SrCaHfGeO6 in F-43m, no. 216 by PBEsol (remark: doubtful: the cell and its end members may not have kept one structure) -> energy of mixing from Sr2HfGeO6 and Ca2HfGeO6 in the Fm-3m structure 1.985 meV/atom